Calculated properties

At the r2SCAN+rVV10 with HSE06 band edges level, NbO₂ (100) [I4₁/a] with a Ti₃Al (101̄0) [P6₃/mmc] overlayer (remark: this method failed a lab check: a barrier's change between two metals on one substrate) shows an n-type barrier height of 0.457 eV and a p-type barrier height of 1.06 eV. According to r2SCAN+rVV10 with HSE06 band edges, GeO₂ (101̄1) [P3₁21] with a PdCoO₂ (0001) [R3̄m] overlayer (remark: this method failed a lab check: a barrier's change between two metals on one substrate) has an n-type barrier height of 1.08 eV and a p-type barrier height of 4.35 eV. According to r2SCAN+rVV10 with HSE06 band edges, CaGa₂As₂ (101̄4) [R3̄m] with a TaSb₂ (201̄) [C2/m] overlayer (remark: this method failed a lab check: a barrier's change between two metals on one substrate) has an n-type barrier height of 0.999 eV and a p-type barrier height of -0.596 eV. At the r2SCAN+rVV10 with HSE06 band edges level, Pm-3m HoTl(111) on R-3 Te4O9(0001) (remark: this method failed a lab check: a barrier's change between two metals on one substrate; 4f levels left out) shows an n-type barrier height of 0.218 eV and a p-type barrier height of 3.40 eV.